Calculated properties

Isopropoxodimethylaluminium adsorbed on a full inhibitor layer of (dimethylamino)trimethylsilane (bound by SiMe3(NMe2) + H* → SiC3H9* + C2H7N; 2.8 per nm²) on a-SiO2 (4.1 OH/nm²) (slab cell with a surface area of 1.45 nm²) was studied in transition-state theory on optB88-vdW//r²SCAN+rVV10 (remark: not checked against measurements; one patch of a glass that a learned potential made; the slab has a lower form; with estimated vibrations), where its Arrhenius activation energy for molecular desorption (250 °C) equals 0.70 eV, its log10(k_des/s⁻¹) for molecular desorption at 150 °C equals 9.2, its log10(k_des/s⁻¹) for molecular desorption at 250 °C equals 10.8 and its log10(k_des/s⁻¹) for molecular desorption at 350 °C equals 11.9.